{"compound": "HfTiRh6", "space_group": "P4/mmm", "system": "neutral V(Hf) center, 32-atom cell, from the pure elements", "method": "HSE06", "remark": "doubtful: it includes the strain energy of another functional's geometry", "ΔEf [eV]": 6.3}
{"compound": "LaScRhSi2", "space_group": "I-4m2", "system": "(100) face, 8.3 Å film", "method": "HSE06", "work function [eV]": 3.3}
{"compound": "MnFeSn4", "space_group": "I422", "method": "TM", "remark": "doubtful: it includes the strain energy of another functional's geometry", "formation energy [eV atom⁻¹]": -0.2}
{"compound": "Mg2Cd3S2Se3", "space_group": "Cm", "method": "HISS", "calculated band-gap energy [eV]": 2.5}
{"compound": "HfTiNi2Si2", "space_group": "R3m", "system": "(11-20) face, 9.9 Å film", "method": "LDA", "work function [eV]": 4.3}
{"compound": "Au", "space_group": "Im-3m", "method": "r²SCAN+SOC", "density of states within about 0.4 eV of the Fermi energy [states/eV per atom]": 0.280}
{"compound": "Ga2AsSb", "space_group": "Pmn21", "system": "Sn(Ga) center (next to 1 As and 3 Sb), 1 in 16", "method": "LDA", "remark": "doubtful: it includes the strain energy of another functional's geometry", "substitutional energy [eV]": 1.1}
{"compound": "Zr2Ti3CrN6", "space_group": "P-1", "method": "HSE06", "density of states within about 0.4 eV of the Fermi energy [states/eV per atom]": 0.291, "spin polarization near EF [%]": -16.85, "highest spin magnetic moment among all atomic sites [μ_B]": 2.465}